Formula, Space group, System, Functional, Remark, Specific surface energy [J m⁻²]
Li2NbBiO6, R-3, "(11-20) surface, 10.4 Å film", SevenNet-l3i5 (machine-learned potential), -, 0.80
(110)-oriented zirconium orthosilicate surface, "F4̄3m, #216", 11.7 Å thin film, PW91, -, 1.41
(311)-oriented face-centered cubic ruthenium metal surface, -, 4.6 Å thin film, optB88-vdW, doubtful: it includes the strain energy of another functional's geometry, 3.06
(001)-oriented VTa₂C₃ surface, "Immm, #71", 18.6 Å thin film, PET-OMat-S (machine-learned potential), -, 2.94
(112̄0)-oriented Ga₃In₂P₅ surface, "R3m, #160", 5.9 Å thin film, DFT-PBEsol, -, 0.79
(112̄0)-oriented CuPt-ordered GaInAs₂ surface, -, 6.2 Å thin film, DFT-PBEsol, -, 0.62
(110)-oriented AlMoTi₂ surface, "Fm3̄m, #225", 4.4 Å thin film, DFT (LDA), doubtful: it includes the strain energy of another functional's geometry, 2.44
(101̄0)-oriented molybdenum mononitride surface, "P6₃/mmc, #194", 9.9 Å thin film, DFT-PBE, -, 1.89